Relaxed structures from a DFT study of the recoil ejection of F from the surface of initially bare cubic TaN(100), then modified (added F: 2.6 per nm²)

They can include metastable forms, forms that only their symmetry keeps from distorting, and reference structures, such as a clean host or a free molecule. Many lattices were held, and may come from another functional. Learned potentials proposed many of the starting structures, and made any amorphous part.

A slab (2 F, 32 N and 32 Ta atoms), relaxed in r2SCAN with the first 32 atoms held:
66
Lattice="8.7743 0 0 0 8.7743 0 0 0 22.6" pbc="T T F"
N 0 0 2
Ta 2.194 0 2
N 4.387 0 2
Ta 6.581 0 2
Ta 0 2.194 2
N 2.194 2.194 2
Ta 4.387 2.194 2
N 6.581 2.194 2
N 0 4.387 2
Ta 2.194 4.387 2
N 4.387 4.387 2
Ta 6.581 4.387 2
Ta 0 6.581 2
N 2.194 6.581 2
Ta 4.387 6.581 2
N 6.581 6.581 2
Ta 0 0 4.194
N 2.194 0 4.194
Ta 4.387 0 4.194
N 6.581 0 4.194
N 0 2.194 4.194
Ta 2.194 2.194 4.194
N 4.387 2.194 4.194
Ta 6.581 2.194 4.194
Ta 0 4.387 4.194
N 2.194 4.387 4.194
Ta 4.387 4.387 4.194
N 6.581 4.387 4.194
N 0 6.581 4.194
Ta 2.194 6.581 4.194
N 4.387 6.581 4.194
Ta 6.581 6.581 4.194
Ta 2.072 0.15 6.404
Ta 4.534 2.093 6.402
N 2.348 2.346 6.405
N 6.728 2.359 6.405
N 8.65 4.278 6.384
Ta 6.459 4.537 6.404
Ta 0.147 6.48 6.402
N 2.341 6.746 6.405
N 6.735 6.733 6.405
N 4.263 8.665 6.384
Ta 6.493 0.139 6.495
Ta 0.126 2.09 6.499
N 4.284 4.27 6.455
Ta 2.106 4.527 6.495
Ta 4.513 6.477 6.499
N 8.671 8.657 6.455
Ta 0.055 4.352 8.439
Ta 4.443 8.739 8.439
Ta 6.635 2.131 8.458
Ta 2.1 2.19 8.457
Ta 2.248 6.518 8.458
Ta 6.487 6.578 8.457
N 4.403 2.183 8.596
N 6.595 4.383 8.613
N 0.016 6.57 8.596
N 2.208 8.77 8.613
Ta 8.747 0.12 8.676
Ta 4.359 4.507 8.676
N 2.194 4.35 8.791
N 6.581 8.738 8.791
N 8.75 2.279 8.866
N 4.363 6.666 8.866
F 4.445 4.352 10.596
F 0.058 8.739 10.596
